Q: What does r2SCAN give for Au₂FeMn (Pmmm) (on the lattice of MnFePt2)?
A: The DOS within ~0.4 eV of E_F is 0.607 states/eV per atom and the maximum atom-resolved spin moment is 3.914 Bohr magnetons.

Q: What does PBEsol give for Ga₂PdLi (Pm3̄m)?
A: The DOS within ~0.4 eV of E_F is 0.304 states/eV per atom and the total energy with respect to the Fm3̄m-ordered phase is 70.97 meV per atom.

Task: estimate the PBE result for HfZrTi2N2 (P21).
Answer: DOS within ~0.4 eV of E_F 0.524 states/eV per atom

Q: What does PBEsol give for NiCoFe₂ (Pmma) (+3% biaxial strain in the (010) plane) (remark: doubtful)?
A: The DOS within ~0.4 eV of E_F is 1.098 states/eV per atom and the spin polarisation in the vicinity of the Fermi level is -39.00 %.

Task: estimate the PBEsol result for NiMo₆S₈ (R3̄) (remark: doubtful).
Answer: DOS within ~0.4 eV of E_F 0.674 states/eV per atom and spin polarisation in the vicinity of the Fermi level -15.73 %

Task: estimate the SCAN result for CrAl5 (P6322) (+0.75% biaxial strain in the (0001) plane).
Answer: DOS within ~0.4 eV of E_F 0.303 states/eV per atom

Q: What does PBEsol give for Ti₃NbO₈ (C2/m) (-2.4% biaxial strain in the (100) plane) (remark: doubtful: the average over energy may be far from the value at the Fermi level itself, and can even change the other way)?
A: The DOS within ~0.4 eV of E_F is 0.331 states/eV per atom.

Task: estimate the SCAN result for VTiW₂O₈ (Pmmm) (+3% biaxial strain in the (001) plane, other dimensions held) (remark: doubtful).
Answer: DOS within ~0.4 eV of E_F 0.661 states/eV per atom

Task: estimate the vdW-DF-cx result for ordered SnS₀.₇₅Te₁.₂₅ (Pm) (on the lattice of W4S3Te5).
Answer: DOS within ~0.4 eV of E_F 0.444 states/eV per atom

Task: estimate the PBE result for Ca5Ge3H (I4/mcm) (+2.25% shear strain between [100] and [001]) (remark: doubtful).
Answer: DOS within ~0.4 eV of E_F 0.428 states/eV per atom

Task: estimate the rev-vdW-DF2 result for SnW₂TaSe₃S₅ (P3m1) (+2.4% biaxial strain in the (0001) plane) (remark: doubtful: the result may owe much to the strain of another method's geometry).
Answer: DOS within ~0.4 eV of E_F 0.317 states/eV per atom

Q: What does revTPSS give for Ba2Au3Sb3O8 (R32) (at 7.5 GPa)?
A: The DOS within ~0.4 eV of E_F is 0.345 states/eV per atom.

Q: What does r2SCAN give for Ir₉NbTaTi (P4mm)?
A: The DOS within ~0.4 eV of E_F is 0.431 states/eV per atom.

Task: estimate the PBE result for SnHgMn₂ (Pmmm) (+4.5% biaxial strain in the (100) plane).
Answer: DOS within ~0.4 eV of E_F 0.689 states/eV per atom, maximum atom-resolved spin moment 3.642 Bohr magnetons, strain energy 20.19 meV per atom and average in-plane stress (σ_xx + σ_yy)/2 (tensile > 0) 3.938 GPa

Task: estimate the WC result for SnInPt (Pmmn).
Answer: DOS within ~0.4 eV of E_F 0.332 states/eV per atom

Q: What does WC give for Pt₅Pd₄Fe₂Mn (Pmm2)?
A: The DOS within ~0.4 eV of E_F is 0.881 states/eV per atom, the spin polarisation in the vicinity of the Fermi level is -19.48 % and the maximum atom-resolved spin moment is 3.743 Bohr magnetons.